{"formula": "trigonal SrCl2·6H2O", "sg": "P321, No. 150", "xc": "HSE06 with spin-orbit coupling", "ΔE_valley (VBM, HSE06) [meV]": 0.000, "HSE06 Rashba fraction of the CBM spin texture [%]": 0.00, "Rashba contribution to the spin texture at the valence band edge (HSE06) [%]": 0.00}